Computed values

- CsC$_4$O$_3$N$_2$H$_4$Br (P2$_1$/c, #14): r²SCAN net magnetic moment 0.0 μB per atom
- Sr3Zn4Ga4 (Immm): r²SCAN net magnetic moment 0.0 μB per atom
- BaCdSbF (P4/nmm): HSE06+D3 net magnetic moment 0.0 μB per atom
- perovskite CaPbO$_3$: HSE06 net magnetic moment 0.0 μB per atom
- CrNb$_7$Si$_8$O$_{32}$ (I-42m, #121): r²SCAN net magnetic moment 0.2 μB per atom
- Ca$_7$Zr$_4$TiO$_{16}$ (calcium zirconium titanium oxide) (Cm, #8): r²SCAN (remark: the magnetic order is undecided) net magnetic moment 0.1 μB per atom
- LiNd$_5$S$_8$ (lithium neodymium sulfide) (I-4, #82): HSE06 (remark: 4f moments left out) net magnetic moment 0.0 μB per atom
- Ga$_3$AlN$_4$ (gallium aluminum nitride) (Pm, #6): HSE06 net magnetic moment 0.0 μB per atom